First-principles data

HSE06 run on InGa3Sb3As (P3m1) finished: computed energy gap = 0.54 eV
HSE06 run on Na6LiAl3Ge2O12 (P1) finished: computed energy gap = 4.62 eV